Computed values

SnSiP2 [I-42d] | PET-OMAD-S (machine-learned potential) | lowest optical phonon at the zone centre (negative if imaginary) 55.43 cm⁻¹